First-principles data

Crystal, Space group, Case, Theory, Remark, Result
step in which adsorbed CH2CH and adsorbed O react to give adsorbed CH2C and adsorbed OH on Rh(211), -, -, optB88-vdW//rev-vdW-DF2, not checked against measurements, "surface reaction energy ΔE, each adsorbate in its own cell -0.40 eV"
initially clean MgO(100) with 2.8 adsorbed HF molecules per nm², -, "removal of one surface atom as H2O(g), A = 1.41 nm² per surface cell", rev-vdW-DF2//r²SCAN+rVV10, "not checked against measurements; a rebuilt layer, which a real surface needn't reach; an upper bound", "ΔE_removal at the most favorable site found, with any ligands drawn from the surface 1.84 eV"
silicon (Si), -, "defect pair of H in an interstitial position and a substitutional Zn impurity (H_i–Zn_Si), q = -1, point group Cs", PBEsol at r²SCAN's lattice, -, "d(H–Si) at the defect (64-atom host supercell, 1 k-point) 1.565 Å"
EtOH adsorbed on β-Si3N4(0001) with 6.0 F and 6.0 NH per nm², -, 0.67 intact molecules per nm², r²SCAN+rVV10, -, "adsorption-induced deformation energy of the surface 0.06 eV; adsorbate strain energy (distortion/interaction analysis) 0.01 eV; adsorbate-slab interaction energy, excluding deformation energies -0.65 eV; nonlocal dispersion contribution to the adsorption energy -0.21 eV"
clean W(110), -, "MoCl5 adsorbed on a full inhibitor layer of 1-hexene (bound by BuCHCH2 → C6H11* + ½ H2; 3.4 per nm²), slab cell with a surface area of 1.48 nm²", r²SCAN+rVV10, "not checked against measurements; it binds more strongly between the inhibitors; the adsorbed precursor is ionized, so this holds only at about one per cell", E_ads of the molecule (negative = bound) -2.31 eV
SiO2 on Si0.75Ge0.25(001) strained to Si, -, Ge atom (bonded to 4 Si at 2.41 to 2.66 Å; 2.4 Å from the defect's centre; 2.3 Å into the Si0.75Ge0.25 from the interface) at a Ge vacancy (charge 0; 0.5 Å into the Si0.75Ge0.25 from the interface) in a stack, HSE06 ΔSCF, atoms' shifts narrowly missed their lab check; one small model of the interface; the alloy is an ordered stand-in; atoms move off their sites, Ge 2p core-level shift (CLS) from the mean binding energy inside the Si0.75Ge0.25 in the absence of the defect 0.07 eV
4H-silicon carbide, -, "Ag in an interstitial position (Ag_i), optimal growth conditions for doping, Ag at 0 eV on a chemical-potential scale where the pure element is 0", r²SCAN with HSE06 band edges, a lower state may be missing; an unsure finite-size correction; not checked against measurements, "formation energy (charge +3, Fermi level at VBM) 8.52 eV"
gaseous AsH(tBu), -, name: (tert-butyl)hydridoarsenic, ωB97X-D3(BJ), -, E_ZPE 3.514 eV
an isolated pair of neutral C and Lu atoms, -, "lowest electronic state found, spin-unrestricted", scalar-relativistic r²SCAN, -, N↑ − N↓ at 1.2 Å separation 1; N↑ − N↓ at 1.3 Å separation 1; N↑ − N↓ at 1.4 Å separation 1; N↑ − N↓ at 1.5 Å separation 1; N↑ − N↓ at 1.6 Å separation 1
La4C2Cl5, #71, "r2SCAN-relaxed structure, a < b < c", r2SCAN meta-GGA, "without dispersion, so weakly bound layers or chains may lie too far apart", average carrier speed at the Fermi level 4.34 ×10⁵ m/s
"In-Ga-Zn oxide (amorphous, 1:3:2 metal atomic ratio)", -, "Zn atom (bonded to 4 O at 1.89 to 2.01 Å), no defects, quench #5", r²SCAN with semicore states, such values missed their lab check; a learned potential made the glass, C_Q (e²qQ/h) of ⁶⁷Zn 19.7 MHz
Al6Re, Cmcm, Al-Re divacancy, RPBE + transition-state theory with r²SCAN vibrations, the same calculation in r2SCAN missed its lab check on diffusion in compounds; a lower path may exist; may depend on the cell's size, log10 of the defect diffusion coefficient along the b axis in cm²/s at 300 °C -30.5
N on O's site in amorphous In-Ga-Zn oxide (In:Ga:Zn = 1:4:1), -, "at an O site originally bonded to Ga at 1.82 Å, Zn at 1.96 Å, In at 2.08 Å", HISS, "a learned potential made the glass; not checked against measurements, and a related check on crystals missed; one site in one model", "reaction energy for filling the oxygen vacancy with ½N2 (charge state 0 → -1, Fermi level at the CBM, negative if favorable) 0.05 eV; reaction energy for filling the oxygen vacancy with ½N2 (charge state +2 → -1, Fermi level at the CBM, negative if favorable) -2.39 eV"
Sc-doped rutile TiO2 with 2 Sc replacing Ti and 1 O vacancy per 8 formula units, -, "lowest arrangement found, (110) film clamped to the lattice of RuO2, space group Imm2, the ideal rutile cell's axes a ≤ b, single domain at 0 K and fixed strain", r²SCAN+rVV10 with PBEsol's Born charges and ε∞, this method missed its lab check; for one orientation of the dopants; undoped rutile TiO2 comes out much too soft, "relative permittivity normal to the film between −1 and +1 MV/cm 17.8; field-induced polarization perpendicular to the film at 1 MV/cm, for the stiffer field polarity 1.48 μC/cm²; capacitive energy density at 1 MV/cm (E ⊥ film plane, stiffer bias direction) 0.73 J/cm³"
formation of MoF6* and NH2* from Mo(NH2)F6* on the Mo/N-terminated (001) facet of β-phase Mo2N, -, -, harmonic transition-state theory on RPBE//rev-vdW-DF2, "the barrier may be too low, as DFT didn't follow the whole path", "log10 of the forward rate constant in s⁻¹ at 200 °C 10.8; log10 of the forward rate constant in s⁻¹ at 300 °C 11.3; log10 of the forward rate constant in s⁻¹ at 400 °C 11.7; log10 kb (s⁻¹ per site, unit coverages) at 300 °C 7.8"
"Ca/Nb co-substituted Pca2₁ ZrO2 (Ca on 3.12% of cation sites, Nb on 6.25% of cation sites)", -, "zero stress, single Zr29Nb2CaO64 SQS, single domain, axis 1 ∥ long axis, axis 3 ∥ P (fluorite reference)", DFT (PBEsol), not checked against measurements, C11 350 GPa; C22 364 GPa; C33 353 GPa; C23 122 GPa; C13 107 GPa; C12 139 GPa
Ti, P63/mmc, "interstitial F, most stable site, F next to 6 Ti", r2SCAN meta-GGA, "rough, from a coarse k-mesh", defect relaxation volume 6.5 Å^3
gallium arsenide (GaAs), -, "Zr on the Ga site (Zr_Ga), charge +1, atom: As with 3 Ga at 2.48 Å and 1 Zr at 2.60 Å, 2.6 Å from the defect", r²SCAN ΔSCF, such values missed their lab check; one k-point can split like atoms by about 0.3 eV, As 3d core-level binding energy shift from the defect-free crystal 0.09 eV; initial-state term of ΔEB(As 3d) (defective minus perfect crystal) 0.05 eV; final-state contribution to the As 3d core-level shift relative to the perfect crystal 0.04 eV
"TiN(111), with a full layer of F in the places of the next N", -, "HfCl4 adsorbed, 0.93 nm² cell", r²SCAN+rVV10, -, "change in the surface-normal dipole moment per cell on adsorption, positive if its positive end is on the vacuum side -0.04 e Å; ΔΦ_ads 0.08 eV; zero-point energy correction to the adsorption energy 0.01 eV; adsorption entropy ΔS_ads at 250 °C and 1 bar, harmonic approximation -158 J/(mol K)"
low-density amorphous structure of InGaZnO4 at 5.53 grams per cubic centimetre, -, "24 In atoms, no defects, quench #2", r2SCAN meta-GGA, not checked against measurements; a learned potential made the glass, "initial-state contribution to the indium 1s binding-energy shift, averaged over the 12 atoms bonded to 5 O and referenced to the average of all indium atoms 0.08 eV; initial-state contribution to the indium 1s binding-energy shift, averaged over the 12 atoms bonded to 6 O and referenced to the average of all indium atoms -0.08 eV"
surface formed by adsorbing 0.9 F per nm² on clean NiSi(010) (Miller indices in the Pnma cell whose shortest axis is b), -, A = 1.13 nm² per surface cell, r²SCAN+rVV10, "a rebuilt layer, which a real surface needn't reach; from a provisional projection; the starting surface has a lower form", "back-bond strength as mean ICOHP before modification, Si–Ni bonds that stay intact at surface Si bonding to 1 added F -1.83 eV; ICOHP_avg,after of retained Si–Ni back bonds for surface Si coordinated by 1 added F -2.16 eV"
wurtzite CoO(0001) with 5.7 bridging OH per nm² (a model of cobalt's native oxide) versus amorphous HfO2 with 6.7 OH per nm², -, "initial uptake of MoO2Cl2 with no inhibitor, at 10 Pa precursor", transition-state theory on HSE06-D3(BJ)//r²SCAN+rVV10 (no better than guessing on published processes), "r2SCAN+rVV10 missed its lab check on sticking probabilities; first steps on ideal surfaces, not a film's selectivity; one patch of a glass that a learned potential made; this approach missed its lab check on selectivity; uptake on oxidised Co may be too high", decimal log of the ratio of uptake rates on oxidized Co and on HfO2 at 250 °C 0.0; decimal log of the ratio of uptake rates on oxidized Co and on HfO2 at 400 °C 0.0; decimal log of the ratio of uptake rates on oxidized Co and on HfO2 at 550 °C 0.0
"I loss from SiI2OC(CH3)(CHC(CH3)(O))* to form SiIOC(CH3)(CHC(CH3)(O))* + I* on IrSi(011) (Si-terminated, axis convention b < a < c)", -, -, harmonic transition-state theory on RPBE//rev-vdW-DF2, -, "log10 of the forward rate constant in s⁻¹ at 200 °C 13.0; log10 of the forward rate constant in s⁻¹ at 300 °C 13.1; log10 of the forward rate constant in s⁻¹ at 400 °C 13.1; log10 kb (s⁻¹ per site, unit coverages) at 300 °C 4.1"
H3PO4-induced Si–O bond scission in Si(CH3)3–OSiH3 (low-k OSG cluster model) in water, -, "direct reaction in 1 M etchant without forming an adduct, 3 extra explicit solvent waters", ωB97M-V/SMD//B3LYP-D4, this method missed its lab check; the change with temperature is unreliable, "effective activation Gibbs energy at 80 °C (maximum rise above the lowest preceding minimum, reactants included) 115.3 kJ/mol; log10 of the per-bond transition state theory rate in s⁻¹ at 80 °C in 1 M etchant -4.2; effective activation Gibbs energy at 160 °C (maximum rise above the lowest preceding minimum, reactants included) 130.7 kJ/mol; log10 of the per-bond transition state theory rate in s⁻¹ at 160 °C in 1 M etchant -2.8"
the gas-phase reaction Zn(acac)2(OH2) → Zn(acac)2 + H2O, -, acac: acetylacetonato, PBE0-D3(BJ), not checked against measurements; a ligand is only loosely held, "ΔH_diss(298 K) of the bond 22.9 kJ/mol; reaction entropy change at 298 K, 1 bar 121 J/(mol K)"
the reaction SiCl3F* → SiCl3* + F* on Si-terminated tetragonal WSi2(112), -, -, optB88-vdW//rev-vdW-DF2, "the same calculation in rev-vdW-DF2 missed its lab check; a lower path, on which other bonds change too, may exist; only an estimate, as no saddle converged", activation barrier relative to the adsorbed reactant 0.73 eV; saddle-point energy with respect to the gaseous reactant 0.24 eV
a-HfO2 (6.7 OH/nm²), -, "reaction [C5H13O2Si]* + Hf(MeCp)2Me(OMe) → Me* + [C5H13O2Si]Hf(MeCp)2(OMe)* (Hf(MeCp)2Me(OMe) = methoxo(methyl)bis(methylcyclopentadienyl)hafnium) at a full inhibitor layer of trimethoxy(propyl)silane (bound by Si(nPr)(OMe)3 + H* → SiC5H13O2* + CH4O; 2.5 per nm²), 1.19 nm² supercell, gas pressure 10 Pa", transition-state theory on ωB97M-V//r²SCAN+rVV10, "not checked against measurements; from a constrained structure, not a true saddle; one patch of a glass that a learned potential made; with estimated vibrations", "Ea(from adsorbed state, 250 °C) in the Arrhenius rate law 3.13 eV; common logarithm of the forward reaction rate coefficient (per second, from the adsorbed state) at 250 °C -19.4; log10 of the reactive sticking probability at 250 °C -29.8"
otherwise saturated H/Si(001)-(2×1) surface, -, "reaction SnH3* + H* → SnH2* + H2(g) (elimination from an adsorbed fragment; the group's H leaves with the other site's H) at the two atoms of one dimer (Ge-SnH3 and Ge-H), lateral cell size 2.36 nm²", r²SCAN+rVV10, not checked against measurements, Ea 1.72 eV
amorphous In-Ga-Zn oxide (In:Ga:Zn = 3:1:2), -, "O atom (bonded to 1 In and 2 Ga; 2.85 Å from the defect) at an O vacancy holding two H (charge 0; as two H on metals; the missing O was bonded to 1 In, 1 Ga and 2 Zn; nearest metals Zn at 1.9 Å, Ga at 1.9 Å, Zn at 2.2 Å, In at 2.8 Å and Ga at 3.4 Å)", LAK on r²SCAN geometries, such values missed their lab check; a learned potential made the glass, ¹⁷O C_Q 5.83 MHz
cubic boron nitride, -, "defect pair of O on the N site and C on the N site (O_N–C_N), minimum-energy configuration at every charge state", DD-r²SCAN, not checked against measurements, "(+1/0) level relative to the valence band maximum 0.66 eV; rate of change with pressure of ET − EV for the (+1/0) level -2 meV/GPa; d(EC − ET)/dp, +1/0 level 6 meV/GPa"
interstitial N at the coincidence interface of tetragonal MoSi2(110) with N-terminated WC-type TaN(0001), -, "one solute atom per 0.71 nm², with TaN strained 2.8% and 2.5% to fit a 4:9 surface-cell match at 0.1° rotation", RPBE, "the same calculation in r2SCAN missed its lab check; an idealized interface, with no sites tried inside the TaN; the fracture surfaces are metastable", "Rice-Wang ΔW_sep per solute, solute retained on the cleaved MoSi2 surface (< 0 embrittling) -0.42 eV"
conversion of adsorbed Ti(N(CH3)2)2Cl2 and AlH3 species into adsorbed Ti(N(CH3)2)2Cl and AlH3Cl species on Al3Ti(110) with Al termination, -, -, harmonic transition-state theory on optB88-vdW//rev-vdW-DF2, the same calculation in rev-vdW-DF2 missed its lab check on barriers, "log10(kf/s⁻¹) at 200 °C, per site at unit coverages 5.6; log10(kf/s⁻¹) at 300 °C, per site at unit coverages 6.9; log10(kf/s⁻¹) at 400 °C, per site at unit coverages 7.9; log10 kb (s⁻¹ per site, unit coverages) at 300 °C 5.3"